DFT results

The removal of one surface atom as H2O(g) on initially clean bixbyite In2O3(111) after adsorption of 5.1 HF/nm² (1.78 nm² cell) was studied in rev-vdW-DF2//r²SCAN+rVV10 (remark: not checked against measurements; a rebuilt layer, which a real surface needn't reach; an upper bound), where its removal energy (at the easiest site found, with any ligands taken from the surface) equals 0.94 eV.
The reaction Si-N + H2 → Si-H + H-N of one molecule with one Si-N bond in vitreous Si3N4 (at one 1.74 Å bond picked as typical, with the attacked Si bonded to 4 N, and the leaving N to 3 Si at angles of 109° and 130° to the bond) was studied in r²SCAN+rVV10 (remark: not checked against measurements; a learned potential made the glass), where its energy of the molecule beside the bond before it reacts (relative to the free gas and the empty glass) equals 0.68 eV.
Within transition-state theory on ωB97M-V//r²SCAN+rVV10, the reaction [C2H3O2]* + MoO2Cl2 → Cl* + [C2H3O2]MoO2Cl at a full inhibitor layer of acetic acid (bound by AcOH + OH* → C2H3O2* + H2O; 3.4 per nm²) on amorphous SiO2 surface bearing 4.1 OH groups per nm² (1.45 nm² cell, gas at 10 Pa) (remark: not checked against measurements; a higher saddle may lie on the way; an unconfirmed saddle; one patch of a glass that a learned potential made; the slab has a lower form; with estimated vibrations) is found to have a log10 of the rate constant of the reaction from the adsorbed state in s⁻¹ (400 °C) of 1.5.
CCCCC* → CCC* + C2* on Si-terminated RhSi(011) (MnP-type, b < a < c) was studied in rev-vdW-DF2 (remark: not checked against measurements), where its reaction energy (each species adsorbed separately) equals 0.78 eV.
an unsupported 8-cation-layer ZrO2 (111) slab cleaved from the monoclinic P21/c phase (bare) was studied in r²SCAN+rVV10 (remark: not checked against measurements), where its surface stress along the cell's 7.33 Å edge (positive if tensile) equals 4.41 N/m, its surface stress perpendicular to the cell's 7.33 Å edge (positive if tensile) equals 1.79 N/m and its magnitude of the shear surface stress along the cell's 7.33 Å edge equals 1.37 N/m.
The (Zr(Hf) + C(O)) complex in monoclinic HfO2 (charge -2, on the O site with 4 Hf at 2.14 to 2.25 Å) was studied in r2SCAN (remark: such values missed their lab check, which had only other elements; the frozen core may make Hf's shifts 10 to 20% too large), where its initial-state Hf 4f binding-energy shift from the perfect crystal (mean over 2 atoms 2.6 Å from the defect's centre, the lower in value of 2 sorts there) equals -1.06 eV, its initial-state Hf 4f binding-energy shift from the perfect crystal (one atom 2.6 Å from the defect's centre, the higher in value of 2 sorts there) equals -0.98 eV and its initial-state Hf 4f binding-energy shift from the perfect crystal (one atom 3.8 Å from the defect's centre) equals -0.54 eV.
An O atom (bonded to 1 In, 1 Ga and 1 Zn at 1.85 to 2.16 Å) in a-InGaZnO4 at a low density of 5.24 g/cm³ (defect-free, quenched sample 7) was studied in HSE06 on r²SCAN geometries (remark: such values missed their lab check; a learned potential made the glass), where its quadrupole coupling C_Q of ¹⁷O equals 5.29 MHz.
Within RPBE, Zr at the Σ5 (210)[001] symmetric tilt grain boundary in bcc Mo (one solute atom per 0.89 nm²) (remark: only its sign in r2SCAN was checked against measurements) is found to have a Rice-Wang change in the work of separation per solute atom (negative if embrittling) (solute left where the cleavage finds it) of -0.28 eV.
Bi on Si's site next to a vacancy of Si in diamond cubic Si (Fd-3m) (net spin 1 μB at charge 0 and 2 μB at charge -1) was studied in r2SCAN (remark: the spin is unsure; may be a broken-symmetry spin state; such values missed their lab check), where its relaxation energy (charge 0, from the geometry of charge -1) equals 0.08 eV, its Huang Rhys factor (charge 0, from the geometry of charge -1) equals 5.6, its effective phonon energy (charge 0, along the 0/-1 configuration coordinate) equals 15 meV, its relaxation energy (charge -1, from the geometry of charge 0) equals 0.07 eV, its Huang Rhys factor (charge -1, from the geometry of charge 0) equals 5.4 and its effective phonon energy (charge -1, along the 0/-1 configuration coordinate) equals 14 meV.
Within PBEsol, (0001) cleavage through a layer of substitutional Zr on Co sites in Co (P63/mmc, hexagonal) (4.78 Zr per nm² or 1 per 4 primitive cells of the plane, neutral cell, cut between atomic planes 1.98 Å apart) is found to have a largest atomic magnetic moment (at a rigid opening of 2.2 Å) of 1.81 μB and a largest atomic magnetic moment (rigidly separated, far apart) of 1.81 μB.
a 5-layer stack of WS2 in AbA CaC AbA BcB CaC stacking (sites lettered from the bottom, anions in capitals) was studied in HSE06 on r²SCAN+rVV10 geometries (remark: not checked against measurements), where its conduction band minimum relative to the vacuum above (at K) equals -3.949 eV, its share of the conduction band minimum on layer 1 from the bottom equals 0.00 %, its share of the conduction band minimum on layer 2 from the bottom equals 100 %, its share of the conduction band minimum on layer 3 from the bottom equals 0.00 %, its share of the conduction band minimum on layer 4 from the bottom equals 0.00 % and its share of the conduction band minimum on layer 5 from the bottom equals 0.00 %.
A Si atom (in Cl5Si2; bonded to 3 Cl and Si) of reacted Si2Cl6 (split into Cl5Si2 (on Al and O) and Cl (on Al)) on bare α-Al2O3(0001) (coverage 0.73 per nm²) was studied in r²SCAN on r²SCAN+rVV10 geometries (remark: other products may be lower), where its Bader charge of Si (ground state) equals 1.92 e, its Bader charge of Si (with the core hole, counting its charge) equals 1.29 e and its adsorbate's gain of Bader electrons with the core hole (which overstates the charge transfer) equals 0.18.
The reaction Ga (adatom) + Al (top layer) → Ga (top layer) + Al (adatom) (incorporation of an adatom) on clean (10-10)-oriented AlN surface (1.23 nm² cell) was studied in r²SCAN+rVV10, where its mean length of the Ga atom's bonds to the host (as an adatom) equals 2.79 Å and its mean length of the Ga atom's bonds to the host (in the top layer) equals 2.15 Å.
The reaction Ru(dmpd)2 → C14H21Ru* + H* (by C-H scission; Ru(dmpd)2 = bis(2,4-dimethylpentadienyl)ruthenium) at a full inhibitor layer of acetic acid (bound by AcOH → C2H3O2* + ½ H2; 7.6 per nm²) on Ru(0001) (clean surface) (1.57 nm² cell, gas at 10 Pa) was studied in transition-state theory on optB88-vdW//r²SCAN+rVV10 (remark: not checked against measurements; from a constrained structure, not a true saddle; the final products' energy is unknown; the inhibitors move aside, over an unknown barrier; with estimated vibrations), where its log10 of the net rate per site in s⁻¹, ignoring competing reactions (150 °C) equals -47.8, its log10 of the net rate per site in s⁻¹, ignoring competing reactions (250 °C) equals -39.2 and its log10 of the net rate per site in s⁻¹, ignoring competing reactions (350 °C) equals -33.3.
Within transition-state theory on HSE06-D3(BJ)//r²SCAN+rVV10, HfCl4 adsorbed on a full inhibitor layer of bis(dimethylamino)dimethylsilane (bound by SiMe2(NMe2)2 + H* → SiC4H12N* + C2H7N; 3.1 per nm²) on amorphous Ta2O5 with 4.7 OH per nm² (1.27 nm² cell, gas at 10 Pa) (remark: not checked against measurements; one patch of a glass that a learned potential made; the slab has a lower form; with estimated vibrations) is found to have a log10 of the equilibrium fractional coverage by the intact molecule, ignoring reactions (250 °C) of -8.4.
A Ga atom (neighbours O at 1.88, 1.88, 1.93 and 1.97 Å; H at 1.69 Å; nearest metal Ga at 2.79 Å; 1.69 Å from the defect) at interstitial H (charge -1; as H on metal; nearest metals Ga at 1.7 Å, Ga at 1.8 Å, Ga at 2.3 Å, Ga at 2.8 Å and In at 3.3 Å) in amorphous In-Ga oxide (In:Ga = 1:5) was studied in r2SCAN (remark: such values missed their lab check; a learned potential made the glass; usually not the lowest form at this charge), where its quadrupole coupling C_Q of ⁷¹Ga equals 16.5 MHz and its field-gradient asymmetry η equals 0.30.
An O atom (neighbours Zn at 2.02 Å (which has 5 O), In at 2.09 Å (4 O), In at 2.32 Å (5 O), In at 2.33 Å (5 O); 2.53 Å from the defect) at an O vacancy (charge +2; the missing O was bonded to 1 In, 1 Ga and 1 Zn; nearest metals Zn at 2.1 Å, Ga at 2.4 Å, In at 2.5 Å, In at 3.0 Å and Zn at 3.0 Å) in a-InGaZnO (In:Ga:Zn = 4:2:3) was studied in r2SCAN (remark: such values missed their lab check; a learned potential made the glass), where its quadrupole coupling C_Q of ¹⁷O equals -3.67 MHz and its field-gradient asymmetry η equals 0.41.
the gas-phase reaction BEt → B + Et was studied in a collision-limit estimate on ωB97M(2)//PBE0-D3(BJ) (remark: not checked against measurements), where its log10 of an upper bound on the high-pressure rate constant in s⁻¹ (200 °C) equals -23.7, its log10 of an upper bound on the high-pressure rate constant in s⁻¹ (300 °C) equals -16.6 and its log10 of an upper bound on the high-pressure rate constant in s⁻¹ (400 °C) equals -11.6.
ZrO2 in the tetragonal P42/nmc structure with Al replacing 12.5% of the cations, charge-balanced by vacancies on 3.12% of the O sites (stress-free, one quasi-random Zr28Al4O62 cell) was studied in LDA (remark: not checked against measurements; the tetragonal cell is distorted, and is tetragonal only on average), where its shortest edge of the pseudocubic cell equals 5.002 Å, its middle edge of the pseudocubic cell equals 5.031 Å and its longest edge of the pseudocubic cell equals 5.095 Å.
Within r2SCAN, a Ga atom (bonded to 5 O; to 4 O without the defect; 3.93 Å from the defect) at an O vacancy holding one H (charge -1; as H on metal; the missing O was bonded to 3 Ga; nearest metals Ga at 1.6 Å, Ga at 1.6 Å, Ga at 2.1 Å, Ga at 3.3 Å and Ga at 3.4 Å) in amorphous-phase Ga2O3 (remark: such values missed their lab check; a learned potential made the glass; metals trap two of the electrons, and in HSE06 such forms are almost never as stable as charge +1) is found to have a quadrupole coupling C_Q of ⁷¹Ga of -13.8 MHz and a field-gradient asymmetry η of 0.83.
Within r2SCAN, As(In) in w-InN (charge +2) is found to have an on-site force constant of As (softest direction) of 26.5 eV/Å², an on-site force constant of As (intermediate direction) of 26.7 eV/Å² and an on-site force constant of As (stiffest direction) of 26.7 eV/Å².
a single interstitial Li atom in a-Al2SiO5 (charge +1, mean over cells' lowest sites) was studied in r2SCAN (remark: a learned potential made the glass), where its Bader charge of Li equals 0.92 e and its net spin moment equals 0 μB.
Within rev-vdW-DF2, the dissociation step *CH3C(CH)NC(CH3)(O)NC(CH2)CH2 → *CH3C(CH)NC(CH3)O + *CH2C(CH2)N on the (111) facet of Cu (remark: not checked against measurements) is found to have a reaction energy (each species adsorbed separately) of -0.34 eV.
Within DLPNO-CCSD(T)/CBS//B3LYP-D4 plus ωB97M-V/SMD solvation, HF-assisted hydrolysis of the Si-Cl bond of SiH2(SiH3)-Cl (cluster model of halogen-etched Si) in water (3 further explicit waters, etchant at 1 mol/L, associative path) (remark: this method missed its lab check; rough, as its top isn't a saddle) is found to have a Gibbs energy barrier at 25 °C (largest rise from the reactants or any minimum reached first) of 43.6 kJ/mol and a log10 of the Eyring rate per bond in s⁻¹ (25 °C, 1 mol/L of etchant) of 5.2.